DFT results

* rutile O$_{2}$Sn in P4$_{2}$/mnm, Ta substitutional on Sn neighboring a Zn substitutional on Sn, charge -1, atom: Ta with 6 O at 1.88 to 2.10 Å, part of the defect: r2SCAN ΔSCF (remark: such values missed their lab check, which had only other elements; the frozen core may make Ta's shifts 10 to 20% too large) Ta 4f BE shift referenced to the tantalum-on-tin defect with charge +1 -1.20 eV, Ta 4f initial-state CLS vs. Ta_Sn (q = +1) -1.27 eV, final-state contribution to the Ta 4f core-level shift relative to Ta on the Sn site in charge state +1 0.07 eV